Crystal, Symmetry, Case, Method, Remark, Result
Cd₂S₃SeZn₂, "P2, no. 3", "antimony dopant on a selenium site, 1 in 4", DFT-r2SCAN, -, a-axis length 8.071 angstrom; lattice parameter b 5.744 angstrom; c-axis length 8.968 angstrom; average of the 4 shortest interatomic distances from the doping site 2.666 angstrom; relative variation of the volume per atom 1.448 %
A15 AuTa₃, -, "antimony dopant on a gold site, 1 in 16", DFT-r2SCAN, -, electronic density of states near the Fermi level (within about 0.4 eV) 1.025 states/eV per atom
HgO₃Si, "R3̄c, no. 167", -, DFT-HSE06, -, median energy of optical transitions 12.03 eV
GeNb₂Ni₂Si(010) surface, "Pmc2₁, no. 26", 7.1 Å film, DFT-HSE06, doubtful: it includes the strain energy of another functional's geometry, specific surface energy 2.56 J/m²